Calculated properties

Calculations on the band of the rock of SiH3 bonded to Si (the lower in wavenumber of 2 such; one mode per cell) at the reacting site after the step Si2H6(g) → Si2H5* + H* (at the two atoms of one dimer (bare Si and bare C)) on clean Si(001)-2×1 (2.4 nm² cell) with GGA-PBEsol (remark: not checked against measurements; the product may have lower forms) yield a surface-normal component of the infrared intensity per cell of 5.3 km/mol.
Calculations on the band of the symmetric N-C stretch of CH3 bonded to N (mixed with the rock of CH3 bonded to N; one mode per cell) at the reacting site after the step O-H* + O-Hf(C5H5)(NMe2)2* → (O)2Hf(C5H5)(NMe2)* + HNMe2 (earlier: HfCp(NMe2)3 binds at O-H and loses NMe2 as HNMe2) on amorphous SiO2 surface carrying 4.1 × 10¹⁴ OH/cm² (cell area 1.5 nm²) with GGA-PBEsol (remark: not checked against measurements; one small patch, and a learned potential made the glass; the product may have lower forms) yield a surface-normal component of the infrared intensity per cell of 32 km/mol.